| Crystal | Symmetry | Case | Functional | Lowest optical phonon frequency at Γ (imaginary shown as negative) [cm-1] |
|---|---|---|---|---|
| rhombohedral SnSi₃ | R3m, no. 160 | under uniaxial strain of +3% in the [0001] direction | CHGNet 0.3.0 (machine-learned potential) | 73.63 |
| orthorhombic HfMnW | Imma, no. 74 | - | SevenNet-0 (machine-learned potential) | 63.60 |